At the r2SCAN+rVV10 level, monoclinic Cs3Ce2ScTe6 (C2/m) shows a magnetization M of 0.0 Bohr magnetons per atom.